{"compound": "[Au(C₂H₄NO₂)(OH)]⁻ in aqueous solution", "system": "linear, singlet, ligand bound by 1 amine N; ligand, in any protonation state: glycinate", "method": "ωB97M-V/SMD//B3LYP-D4 with no outer waters", "Au–N(amine) Wiberg bond index": 0.39, "Au–hydroxido Wiberg BO": 0.43}